First-principles data

amorphous Si3N4 with 4.3 NH2 and 4.3 NH per nm², etch step (*N)3Si(NH2) + HF(g) → (*N)2SiF(NH2) + *NH (HF breaking the Si-N back bond, with a neighbouring group of the surface as the proton's relay), at the Si that starts bonded to N at 1.72, N at 1.75, N at 1.77 and N at 1.77 Å, whose 1.77 Å bond breaks, 1.16 nm² cell; r²SCAN+rVV10 (remark: one patch of a glass that a learned potential made; one site of one small amorphous model; the saddle covers only a later part of the step; the surface is metastable, as it has a lower form); calculated HOMO–LUMO gap of the thin slab at the transition state, including surface states: 3.73 eV
free-standing ZrO2 slab (parent phase: tetragonal P42/nmc, orientation: (001), cation layers: 6), indexed on a 3.6 × 3.6 × 5.2 Å cell, with 2 H2O taken up on each face per 26 Å² cell; r²SCAN+rVV10 (remark: not checked against measurements; the film left that phase as it relaxed, and what it became depends on the search); mean interplanar spacing of cation planes 1 and 2 over both film surfaces, indexed from each surface inwards: 2.695 Å; mean interplanar spacing of cation planes 2 and 3 over both film surfaces, indexed from each surface inwards: 2.680 Å; mean interplanar spacing of cation planes 3 and 4 over both film surfaces, indexed from each surface inwards: 2.683 Å
an O vacancy in amorphous In-Ga-Zn oxide (In:Ga:Zn = 4:1:1), 174-atom sample no. 7, Fermi level at the conduction band minimum, against ½O2; DFT-r2SCAN (remark: a learned potential made the glass; not checked against measurements); formation energy E^f[X^q] of the lowest-energy site, q = +2: 1.51 eV
gas-phase reaction Zn(OAc)2 → Zn(OAc) + OAc; PBE0-D3(BJ) (remark: not checked against measurements); bond dissociation energy at 298 K (as an enthalpy): 410.9 kJ/mol; entropy change of the reaction at 298 K and 1 bar: 189 J/(mol K)
reaction Ti(CH3CH(CH3)O)4(g) + Al(C2H5)3(g) → TiAl(s) + 2 CH3CH2CH3(g) + 2 CH3CHCH2(g) + C2H4(g) + 4 CO(g) + 11/2 H2(g); r²SCAN+rVV10//rev-vdW-DF2 (remark: this method missed its lab check, putting depositions too far uphill); electronic contribution to the reaction energy: 13.38 eV; reaction free energy at 200 °C with each gas at 1 bar: 3.46 eV; reaction free energy at 300 °C with each gas at 1 bar: 1.73 eV; reaction free energy at 400 °C with each gas at 1 bar: 0.01 eV
α-quartz SiO2 (P3221), C on Si's site next to interstitial O, charge 0, atom: C with 4 O at 1.38 to 1.41 Å, part of the defect; PBEsol ΔSCF on r²SCAN geometries (remark: such values missed their lab check); C 1s XPS chemical shift vs. C on the Si site (q = 0): -0.51 eV
perovskite-phase CaTiO3 with La occupying 2 of the Ca sites and Sc occupying 2 of the Ti sites in 8 formula units, one quasi-random cell, stress-free, space group P1, pseudocubic axes a ≤ b ≤ c; r²SCAN+rVV10 (remark: this method missed its lab check; the perovskite cell's tilts and polarity may come from its cation order; functionals disagree on how polar it is; the cell is polar, so this may be a frozen ferroelectric's response); soft-mode frequency (E ∥ a): 59 cm^-1; soft-mode frequency ωs in the b direction: 107 cm^-1; c-axis soft-mode frequency: 128 cm^-1; relative contribution of the soft mode to the lattice dielectric constant along a: 0.66; relative weight of the soft mode in the phonon part of the permittivity (E ∥ b): 0.17; proportion of the ionic dielectric response along c arising from the soft phonon: 0.19
bare W(110) slab, reaction SiH(NMe2)3 → Si(NMe2)3* + H* (SiH(NMe2)3 = tris(dimethylamino)silane) at a full inhibitor layer of butanethiol (bound by BuSH → C4H9* + S* + ½ H2; 2.7 per nm²), 1.48 nm² cell; optB88-vdW//r²SCAN+rVV10 (remark: not checked against measurements); apparent activation energy relative to the separated reactants: 0.64 eV; energy barrier with respect to the adsorbed state: 1.73 eV; ΔE_rxn (separated reactants → adsorbed products): -0.87 eV
Br atom transfer from adsorbed SiBrCl to the Si-terminated (112) surface of tetragonal MoSi2, leaving SiCl*; r²SCAN+rVV10//rev-vdW-DF2 (remark: not checked against measurements; the surface itself rearranges); ΔE_rxn (species adsorbed separately): -0.34 eV
the gas-phase dissociative ionization e⁻ + MoO(NH2) → MoO + NH2⁺ + 2 e⁻; CCSD(T)//ωB97X-D3(BJ) (remark: not checked against measurements; some of this molecule's thresholds have a large triples correction); thermochemical reaction threshold ΔE(0 K): 15.18 eV
Al(C2H5)2* → Al(C2H5)* + C2H5* on Al/Ir-terminated IrAl(110); optB88-vdW//rev-vdW-DF2 (remark: this method puts whole depositions too far uphill); ΔE_rxn (species adsorbed separately): -0.38 eV
the product complex of the gas-phase ligand exchange AlF3 + SiH2I2 → AlF2I + SiH2FI, singlet; PBE0-D3(BJ)//ωB97X-D3(BJ) (remark: not checked against measurements); ΔH(298 K) relative to separated reactants: -76.6 kJ/mol